At the PET-OMAD-S (machine-learned potential) level, SnZnPt6 (space group Fm-3m, #225) shows an aggregate shear-wave velocity VS of 1.956 km/s and an elastic Debye temperature θD of 264.3 K.